Simulation summary

dissociative attachment process e + SiHF → F⁻ + SiH in the gas phase by PBE0-D3(BJ)//ωB97X-D3(BJ) (remark: not checked against measurements) => Eth (thermochemical, 0 K) 2.73 eV
the gas-phase dissociative ionization e⁻ + SiMe3F → SiMe3⁺ + F + 2 e⁻ by ωB97M-V//ωB97X-D3(BJ) (remark: not checked against measurements) => Eth (thermochemical, 0 K) 12.98 eV
the gas-phase ion-pair formation e⁻ + Ru(allyl) → Ru⁺ + allyl⁻ + e⁻ by ωB97M-V//ωB97X-D3(BJ) (remark: not checked against measurements; unsure, as CCSD(T) disagrees; an atom's spin-orbit lowering may be too small) => Eth (thermochemical, 0 K) 9.17 eV
the gas-phase dissociative ionization e⁻ + Ta(NtBu)Br2 → TaBr2 + NtBu⁺ (rearranged) + 2 e⁻ by r2SCAN-D4//ωB97X-D3(BJ) (remark: not checked against measurements; a ground state's spin is unsure) => Eth (thermochemical, 0 K) 12.02 eV
gas-phase ion-pair formation e⁻ + Nb(NtBu)F3 → Nb(NtBu)F2⁺ + F⁻ + e⁻ by PBE0-D3(BJ)//ωB97X-D3(BJ) (remark: not checked against measurements) => Eth (thermochemical, 0 K) 10.45 eV
gas-phase electron-impact dissociative ionization TaCl4I + e⁻ → I⁺ + TaCl4 + 2e⁻ by CCSD(T)//ωB97X-D3(BJ) (remark: not checked against measurements; includes a large, rough spin-orbit shift) => Eth (thermochemical, 0 K) 12.36 eV
gas-phase dissociative ionization e⁻ + CH2FCH=CH2 → CH2FCHCH⁺ (rearranged) + H + 2 e⁻, parent molecule: 3-fluoropropene by CCSD(T)//ωB97X-D3(BJ) => Eth (thermochemical, 0 K) 12.80 eV
ion-pair production in the gas phase (e + AlCl(OSiH3) → Al(OSiH3)⁺ + Cl⁻ + e) by ωB97M-V//ωB97X-D3(BJ) (remark: not checked against measurements) => Eth (thermochemical, 0 K) 8.22 eV
Cl atom elimination from CCl2I upon gas-phase electron capture to leave the CClI⁻ anion by CCSD(T)//ωB97X-D3(BJ) (remark: not checked against measurements) => Eth (thermochemical, 0 K) 0.97 eV
dissociative attachment process e + NbF2 → F⁻ + NbF in the gas phase by ωB97M-V//ωB97X-D3(BJ) (remark: not checked against measurements) => Eth (thermochemical, 0 K) 3.25 eV
electron-impact cracking of InF(OH)2 gas to In(OH)2⁺ + F + 2e⁻ by ωB97M-V//ωB97X-D3(BJ) (remark: not checked against measurements) => Eth (thermochemical, 0 K) 12.29 eV
gas-phase DEA channel SiH3(CH=CH2) + e⁻ → C2H3⁻ + SiH3 by PBE0-D3(BJ)//ωB97X-D3(BJ) (remark: not checked against measurements) => Eth (thermochemical, 0 K) 3.41 eV